DFT results

1. rhombohedral Cs₂K₂Sb₂Zn (R3̄m): PBEsol+D3(BJ) (remark: doubtful: it includes the strain energy of another functional's geometry) enthalpy of formation -0.38 eV atom⁻¹
2. tetragonal OSb₂Sr₄ (I4mm): LAK (remark: doubtful: it includes the strain energy of another functional's geometry) enthalpy of formation -1.72 eV atom⁻¹